Calculated properties

1. InAl5P2As4 (P3m1, trigonal), 1 GPa: HSE06 computed band gap E_g 1.31 eV
2. Nb3Si2 (P4/mbm, tetragonal): TASK electronic DOS in a window of about ±0.2 eV centered on the Fermi energy 0.561 states/eV per atom